crystal & symmetry & functional & offset of the lowest direct gap above the band gap computed with DD-r²SCANH [eV] \\
\hline
tetragonal NaGaTe2 & I-42d, #122 & DD-r2SCANH with spin-orbit coupling & 0.00 \\
NaLi$_{3}$Zn$_{2}$Cl$_{8}$ & P2$_{1}$/m & DD-r2SCANH with spin-orbit coupling & 0.00 \\
LiClF$_{2}$ & R-3m & DD-r2SCANH & 0.06 \\
Li7BiO6 & R3 & DD-r2SCANH with spin-orbit coupling & 0.09 \\
Na$_{2}$SiS$_{3}$ & Cmc2$_{1}$ & DD-r2SCANH & 0.16 \\
TlRa2TaO6 & Fm-3m & DD-r2SCANH with spin-orbit coupling & 0.31 \\
Hf$_{3}$GeO$_{8}$ & P2 & DD-r2SCANH with spin-orbit coupling & 0.22 \\
CaAg$_{2}$Cl$_{4}$ & Cmmm & DD-r2SCANH with spin-orbit coupling & 0.02 \\
TlLaCd3Se5 & R3m & DD-r2SCANH with spin-orbit coupling & 0.06 \\
Ba$_{2}$LuBiO$_{6}$ & Fm-3m & DD-r2SCANH with spin-orbit coupling & 0.12 \\
CuScS$_{2}$ & P3m1 & DD-r2SCANH with spin-orbit coupling & 0.71 \\
NaHTe & P2$_{1}$/m & DD-r2SCANH with spin-orbit coupling & 0.29 \\
K$_{4}$TeO$_{5}$ & I4 & DD-r2SCANH with spin-orbit coupling & 0.06 \\
BiSbS$_{2}$I$_{2}$ & Pmn2$_{1}$ & DD-r2SCANH with spin-orbit coupling & 0.10 \\
NaBaIrH6 & F-43m & DD-r2SCANH with spin-orbit coupling & 0.09 \\
Sc$_{2}$WO$_{6}$ & P2$_{1}$2$_{1}$2$_{1}$ & DD-r2SCANH with spin-orbit coupling & 0.05 \\
elpasolite cesium sodium yttrium fluoride & - & DD-r2SCANH with spin-orbit coupling & 0.00 \\
NaInI2 & R-3m & DD-r2SCANH with spin-orbit coupling & 0.24 \\
CaY2Se4 & P2/m & DD-r2SCANH with spin-orbit coupling & 0.00 \\
Na$_{2}$LiGa$_{3}$Te$_{6}$ & Fdd2 & DD-r2SCANH with spin-orbit coupling & 0.00 \\
BaCeCl6 & R-3 & DD-r2SCANH with spin-orbit coupling & 0.00 \\
TlAgTe & Pnma & DD-r2SCANH with spin-orbit coupling & 0.11 \\
monoclinic Cu$_{2}$SiS$_{3}$ & Cc & DD-r2SCANH with spin-orbit coupling & 0.00 \\
defect chalcopyrite Hg$_{2}$SnSe$_{4}$ & I-4 & DD-r2SCANH with spin-orbit coupling & 0.00 \\